Computed values

HSE06 predicts that a 2D slab of Y2Te2S has a theoretical band gap of 1.35 eV.
revPBE predicts that Mo2V2S7Se (space group Pm) (remark: doubtful: it includes the strain energy of another functional's geometry) has an energy of formation of -0.73 eV/atom.
PBE gives TaNbV2O10 (space group Pm) (under +3.38% shear between [010] and [100]) (remark: doubtful) a mean electron mass of 1.78 m_e.
PBE gives SnC (space group P3m1) an energy of formation of 0.75 eV/atom.
MACE-MPA-0 (machine-learned potential) gives VF2 (space group P42/mnm) (+1% biaxial strain in the (001) plane) a lowest optical phonon at the zone centre (negative if imaginary) of 75.87 cm⁻¹.
HSE06 predicts that a 2D slab of GeSe2 (biaxially strained in plane by +0.8%) has an ionization energy of 6.23 eV.
PET-OMat-S (machine-learned potential) gives InAlSb2 (space group R3m) (under +2.25% shear between [1-100] and [0001]) a lowest optical phonon at the zone centre (negative if imaginary) of 35.68 cm⁻¹.
LDA predicts that VSnS3Se (space group P3m1) has a net moment of 0.18 μB/atom.
SevenNet-0+D3(BJ) (machine-learned potential) predicts that GaAl3O6 (space group R32) has an energy of formation of -2.83 eV/atom.
r2SCAN predicts that LaCu (space group Pnma) has an energy of formation of -0.17 eV/atom.
PBE gives SiC (space group P-6m2) a density of 3.649 g/cm³, a mean distance to the nearest neighbour of 2.094 Å, a lattice constant a of 2.861 Å, a lattice constant c of 2.574 Å and a shortest distance from Si to another atom of 2.094 Å. As measured, SiC (mixed 4H and 6H, P63mc) has a density of 3.21 g/cm³ (ceramic, sintered with 1.5 wt% C added, about 0.6 wt% O in powder).
PET-MAD-S 1.6 (machine-learned potential) predicts that TaTi3Zn2Si2 (space group Cmcm) has a shear modulus (Hill average) of 53.99 GPa, a Young's modulus (Hill average) of 143.0 GPa, a highest zone-centre vibration of the computed cell of 377.5 cm⁻¹ and an energy relative to the Fmm2 order of -15.00 meV/atom.